HSE06 + SOC run on AlSnSe2 [I4/mcm, #140], conduction electrons finished: thermopower S with 1e+18 carriers/cm³ at 600 K = -4 μV/K, thermopower S with 1e+19 carriers/cm³ at 600 K = -4 μV/K, thermopower S with 1e+20 carriers/cm³ at 600 K = -3 μV/K, thermopower S with 1e+21 carriers/cm³ at 600 K = -1 μV/K
r2SCAN + SOC run on Zn2In2S5 [R3m], holes (remark: The undoped crystal's own electrons and holes change the coefficient by 10 μV/K or more up to 10¹⁹ per cm³ at 600 K and up to 10¹⁹ at 900 K, and the second set's often at heavier doping and lower temperature too. Those values, of which some even have their sign reversed, hang on the gap, and on giving electrons and holes the same relaxation time. r2SCAN usually makes a gap too narrow. HSE06 gives these bands a gap of 0.85 eV) finished: thermopower S with 1e+18 carriers/cm³ at 600 K = 9 μV/K, thermopower S with 1e+19 carriers/cm³ at 600 K = 387 μV/K, thermopower S with 1e+20 carriers/cm³ at 600 K = 216 μV/K, thermopower S with 1e+21 carriers/cm³ at 600 K = 37 μV/K
HSE06 + SOC run on Hf2Pt2GaSb [I-42d, #122], free holes finished: thermopower S with 1e+18 carriers/cm³ at 600 K = 620 μV/K, thermopower S with 1e+19 carriers/cm³ at 600 K = 422 μV/K, thermopower S with 1e+20 carriers/cm³ at 600 K = 230 μV/K, thermopower S with 1e+21 carriers/cm³ at 600 K = 79 μV/K
r2SCAN + SOC run on ZnAl2Te3Se [P1, #1], free holes finished: thermopower S with 1e+18 carriers/cm³ at 600 K = 606 μV/K, thermopower S with 1e+19 carriers/cm³ at 600 K = 411 μV/K, thermopower S with 1e+20 carriers/cm³ at 600 K = 237 μV/K, thermopower S with 1e+21 carriers/cm³ at 600 K = 111 μV/K
r2SCAN + SOC run on GaAl3As4 [P-43m, #215], conduction electrons finished: thermopower S with 1e+18 carriers/cm³ at 600 K = -386 μV/K, thermopower S with 1e+19 carriers/cm³ at 600 K = -213 μV/K, thermopower S with 1e+20 carriers/cm³ at 600 K = -132 μV/K
r2SCAN + SOC run on KMnO4 [Pnma, #62], conduction electrons (remark: The electrons are so heavy that they may hop rather than move in bands, which the calculation assumes) finished: thermopower S with 1e+18 carriers/cm³ at 600 K = -832 μV/K, thermopower S with 1e+19 carriers/cm³ at 600 K = -634 μV/K, thermopower S with 1e+20 carriers/cm³ at 600 K = -435 μV/K, thermopower S with 1e+21 carriers/cm³ at 600 K = -237 μV/K
r2SCAN + SOC run on BaYZn3GaO7 [P63mc, #186], conduction electrons finished: thermopower S with 1e+18 carriers/cm³ at 600 K = -443 μV/K, thermopower S with 1e+19 carriers/cm³ at 600 K = -250 μV/K, thermopower S with 1e+20 carriers/cm³ at 600 K = -91 μV/K
r2SCAN + SOC run on TlHPO3 [P21/c, #14], free holes finished: thermopower S with 1e+18 carriers/cm³ at 600 K = 701 μV/K, thermopower S with 1e+19 carriers/cm³ at 600 K = 502 μV/K, thermopower S with 1e+20 carriers/cm³ at 600 K = 305 μV/K, thermopower S with 1e+21 carriers/cm³ at 600 K = 119 μV/K
r2SCAN + SOC run on Ba4Ta2WO12 [R3m, #160], conduction electrons finished: thermopower S with 1e+18 carriers/cm³ at 600 K = -655 μV/K, thermopower S with 1e+19 carriers/cm³ at 600 K = -457 μV/K, thermopower S with 1e+20 carriers/cm³ at 600 K = -264 μV/K, thermopower S with 1e+21 carriers/cm³ at 600 K = -118 μV/K
HSE06 + SOC run on CsAlSiO4 [Pna21, #33], free holes finished: thermopower S with 1e+18 carriers/cm³ at 600 K = 799 μV/K, thermopower S with 1e+19 carriers/cm³ at 600 K = 600 μV/K, thermopower S with 1e+20 carriers/cm³ at 600 K = 402 μV/K, thermopower S with 1e+21 carriers/cm³ at 600 K = 206 μV/K
r2SCAN + SOC run on cryolite-type Na3GaF6, free holes (remark: The holes are so heavy that they may hop rather than move in bands, which the calculation assumes) finished: thermopower S with 1e+18 carriers/cm³ at 600 K = 904 μV/K, thermopower S with 1e+19 carriers/cm³ at 600 K = 706 μV/K, thermopower S with 1e+20 carriers/cm³ at 600 K = 508 μV/K, thermopower S with 1e+21 carriers/cm³ at 600 K = 310 μV/K
HSE06 + SOC run on alpha-Mg2C3, free holes finished: thermopower S with 1e+18 carriers/cm³ at 600 K = 689 μV/K, thermopower S with 1e+19 carriers/cm³ at 600 K = 491 μV/K, thermopower S with 1e+20 carriers/cm³ at 600 K = 295 μV/K, thermopower S with 1e+21 carriers/cm³ at 600 K = 124 μV/K